## ordered Cd0.75Zn0.25S0.75Te0.25 (P3m1), [11-20] axis strained uniaxially by -1%
CAM-B3LYP results
calculated bandgap energy: 3.09 eV

## SrMg3PbN4 (P1), Cm chemical order, 36% hetero-pairs
SCAN results
remark: doubtful: it includes the strain energy of another functional's geometry
ΔE relative to the Cm ordered structure (46% unlike pairs): -0.063 meV atom⁻¹

## C2CuN2Se2 (C2/m), at 1 GPa
r2SCAN+D3(BJ) results
lattice constant a: 11.82 angstrom
b lattice parameter: 3.500 angstrom
cell parameter along the c axis: 5.759 angstrom
ρ: 3.828 g/cm^3
average nearest-neighbor distance: 1.534 angstrom
minimum first-shell coordination distance d_min of N: 1.161 angstrom

## Y2WMoSi2C (Cm), [001] axis strained uniaxially by -2%
SOGGA11 results
average DOS within approximately ±0.2 eV of the Fermi level: 0.287 states/eV per atom
total energy per atom referenced to zero strain: 3.817 meV atom⁻¹
σ_uniaxial (tensile > 0): -3.239 GPa

## HfSn2 (Cmcm), +1.5% [001]/[010] shear strain
r²SCAN results
average DOS within approximately ±0.2 eV of the Fermi level: 0.336 states/eV per atom
total energy per atom referenced to zero strain: 0.837 meV atom⁻¹
shearing stress: 0.770 GPa

## Ba2AgAu4Sb3 (P-4m2), [110] axis strained uniaxially by +0.75%
optB88-vdW results
average DOS within approximately ±0.2 eV of the Fermi level: 0.287 states/eV per atom

## Sc4InAl2N7 (R-3m)
SevenNet-0+D3(BJ) (machine-learned potential) results
V/N: 10.5 Å^3/atom

## In3Ag2Co2Sb3 (P3m1), P = 2 GPa
r²SCAN results
ΔV/V_0: -2.469 %

## beta-acetonitrile (MeCN) (Cmc2_1)
rVV10 results
calculated bandgap energy: 6.08 eV

## SiO2 (silica) (P2_1)
MS-PBEl results
remark: doubtful
directionally averaged hole effective mass (harmonic mean): 2.230 mₑ

## Ag8CuSb3 (P3m1)
HISS results
remark: doubtful
average DOS within approximately ±0.4 eV of the Fermi level: 0.281 states/eV per atom

## C4H8N10O8 (P-1), +3% (001) biaxial strain, out-of-plane dimension fixed
r²SCAN results
remark: doubtful
directionally averaged hole effective mass (harmonic mean): 8.036 mₑ

## CaMgAuSi2 (I-4m2), constrained to the SrMgAuSi2 lattice
GGA-PBEsol results
elastic stiffness coefficient c33: 142.2 GPa
elastic stiffness coefficient c44: 45.94 GPa
VRH Poisson's ratio: 0.240
polycrystalline longitudinal sound velocity: 4.701 km/s
shear sound speed (polycrystalline): 2.751 km/s
Debye temperature derived from elastic moduli: 334.1 K

## ScMn2 (Fd-3m)
LDA (VWN) results
remark: doubtful
net magnetization: 0.00 μ_B/atom

## Sn2MoS2Se4 (P3m1)
vdW-DF2 results
average DOS within approximately ±0.2 eV of the Fermi level: 0.483 states/eV per atom

## Heusler NbCo2Sn
PBEsol+DMFT results
long-time d-shell moment in the paramagnet (maximum over sites): 0.597 μB
instantaneous d-shell moment (maximum over sites): 1.706 μB
quasiparticle mass enhancement: 1.937

## TaCo (Pm-3m), -2% equibiaxial strain in (001)
SOGGA results
remark: not the ground state
average DOS within approximately ±0.2 eV of the Fermi level: 1.371 states/eV per atom
mean Fermi speed: 3.091 10⁵ m/s
spin polarization P close to the Fermi level: -10.69 %
max. atomic spin moment m_s: 0.938 μB
magnetocrystalline anisotropy energy (positive for an easy axis): 0.488 meV atom⁻¹
magneto-crystalline anisotropy energy (MAE) per volume (positive values favour an easy axis): 5.623 MJ/m³

## Sr2NH (strontium nitride hydride) (Fd-3m)
r²SCAN results
directionally averaged hole effective mass (harmonic mean): 4.405 mₑ

## Cu2AlBS4 (C2)
HSE06+BSE results
reflectance (589 nm): 21.27 %
index of refraction at 589 nm: 2.712

## In7P4As3 (R3m), R3m chemical order, 43% hetero-pairs
HSE results
V/N: 26.8 Å^3/atom

## Ag2CuSn (P4/mmm)
GGA-PBEsol results
remark: without LO-TO splitting
ω_max(Γ): 168 cm^-1

## CsCl-type PdCu
HSE results
average DOS within approximately ±0.2 eV of the Fermi level: 0.205 states/eV per atom
mean Fermi speed: 10.02 10⁵ m/s

## SiC (silicon carbide) (Pnnm)
GFN1-xTB (tight binding) results
Voigt–Reuss–Hill shear modulus: 121.9 GPa
Young's modulus E in the Hill approximation: 304.1 GPa
VRH Poisson's ratio: 0.247
polycrystalline longitudinal sound velocity: 11.23 km/s
shear sound speed (polycrystalline): 6.505 km/s
Debye temperature derived from elastic moduli: 950.7 K
observed: SiC (3C, F-43m): Debye temperature = 1200 K (300 K); SiC (4H, P63mc): Young's modulus = 480 GPa (single crystal, 298 K, p-type layer, doubly-clamped beams, resonant beam frequency); SiC (phase not stated): longitudinal speed of sound = 12099 m/s (ceramic), transverse speed of sound = 7.6 km/s (macroscopically isotropic); SiC (α, P63mc): shear modulus = 197 GPa, Poisson's ratio = 0.168

## ordered Cd0.5Mg0.5Se0.75Te0.25 (P3m1)
HSE results
calculated lowest direct band-gap energy E_dir: 1.381 eV
median photon energy of the optical transitions: 6.104 eV

## Ir4Fe (C2/m), P = 8 GPa
BEEF-vdW results
average DOS within approximately ±0.4 eV of the Fermi level: 0.984 states/eV per atom
max. atomic spin moment m_s: 2.258 μB

## inverse perovskite Sr3GeO (Pnma), +0.75% equibiaxial strain in (001)
r²SCAN results
first-shell O bond distance (max.): 2.587 angstrom
out-of-plane strain normal to (001): -0.474 %

## CaPtAl2 (Cmcm)
GGA-PBEsol results
formation energy: -0.86 eV/atom

## Ga3Al4As4Sb3 (R3m)
MACE-MPA-0 (machine-learned potential) results
B_0: 59 GPa

## Ba2IrAl (R3m)
r²SCAN results
Debye temperature derived from elastic moduli: 96.36 K

## ordered Hf0.6Zr0.4O2 (R-3m)
PET-OMat-S (machine-learned potential) results
remark: without LO-TO splitting
ω_max(Γ): 627 cm^-1

## K2NbBr2I4 (I4/mmm)
vdW-DF3-opt2 results
average DOS within approximately ±0.2 eV of the Fermi level: 0.878 states/eV per atom

## ZrS2 (zirconium disulfide), atomically thin sheet
HSE06@PBE results
calculated bandgap energy: 2.26 eV